Calculated properties

Task: estimate the r2SCAN+rVV10 result for C16H15BrCl3NO2 (space group P-1).
Answer: electron effective mass 13.00 electron masses